Simulation summary

C15 TiCo2, point defect Be_Co, 1 in 16
functional: PET-OMat-S (machine-learned potential)
substitution energy E_sub: -0.60 eV

Li2Sb (P31c), Cd substituting for Li (13-fold site), 1 in 36
functional: r2SCAN+D3(BJ)
substitution energy E_sub: 0.95 eV

CuAl2-type FeGe2, point defect Sb_Fe, 1 in 8
functional: r2SCAN+rVV10
remark: doubtful: it includes the strain energy of another functional's geometry
substitution energy E_sub: 2.92 eV

RuCuZn2 (Fm-3m), (110) slab, 4.2 Å film
functional: r²SCAN
average nearest-neighbor distance ⟨d_NN⟩: 2.535 Å
slab thickness between the outermost nuclei: 2.587 Å
separation of the closest pair of atoms: 2.505 Å